DFT results

| Compound | Space group | Functional | E_f [eV per atom] |
|---|---|---|---|
| PmCoH6 | R-3m | r2SCAN | -0.4 |